Simulation summary

hybrid DFT (HSE06) gives a (11-20)-oriented surface of rhombohedral ScZrP2 in R-3m, #166 (thickness t = 7.4 Å) (remark: doubtful: it includes the strain energy of another functional's geometry) a surface formation energy of 1.67 J/m².
DFT (PBEsol) gives the point defect Mn_Sn in tetragonal Sr2SnO4 in P4_2/ncm, #138 (1-in-4 replacement) (remark: doubtful) a ΔE_sub of -0.16 eV.
DFT (PBEsol) predicts that tetragonal SnMoO4 in I4_1md, #109 (remark: not the ground state) has a density of states within about 0.4 eV of the Fermi energy of 0.290 states/eV per atom, a spin polarisation in the vicinity of the Fermi level of 29.67 %, a Hill-averaged shear modulus G_H of 90.20 GPa, a Hill-averaged Young's modulus of 237.7 GPa, an elastic stiffness coefficient c11 of 423.4 GPa and an elastic stiffness coefficient c12 of 28.34 GPa.
BEEF-vdW gives the (110) surface of La2RhSn4 in Amm2 (6.5 Å film) a density of states within about 0.2 eV of the Fermi energy of 0.479 states/eV per atom.
DFT (r2SCAN) predicts that a (100)-oriented surface of tetragonal RbMoPO5Cl in P4/nmm, #129 (thickness t = 12.9 Å) has an average nearest-neighbor distance of 1.822 Å, a film thickness t from the outermost nuclear positions of 12.02 Å and a minimum distance between any two atoms of 1.476 Å.
DFT (r2SCAN) predicts that the point defect C_N in tetragonal InAl2NP2 in I-4m2, #119 (1-in-5 replacement) has a total spin magnetic moment of the cell of 1 μ_B and a max. atomic spin moment m_s of 0.534 μ_B.
PET-MAD-S 1.6 (machine-learned potential) predicts that a neutral S interstitial in PbSnSSe in R3m (32-atom cell, from the pure elements) has a ΔE_f of 1.37 eV.
DFT (PBEsol) gives the point defect Al_Ga (8-fold site) in orthorhombic La2YPt4Ga3 in C222, #21 (1-in-9 replacement) a density of states within about 0.4 eV of the Fermi energy of 0.662 states/eV per atom.
HSEsol gives a (0001)-cut slab of Gd2O3 (approx. thickness 12 Å, Se instead of the outermost O) an ionization energy of 7.04 eV.
DFT (PBEsol) predicts that the neutral point defect Vac_Mg in cubic Mg6SiO8 in Fm-3m, #225 (60-atom supercell, elemental reference states) has a ΔE_f of 8.62 eV.
rVV10 gives the point defect I_S in trigonal HfSnS2Te2 in P-3m1, #164 (1-in-8 replacement) a density of states within about 0.4 eV of the Fermi energy of 0.358 states/eV per atom.
DFT (PBEsol) gives tetragonal V5B2C in I4/mcm, #140 a ΔH_f of -0.61 eV/atom.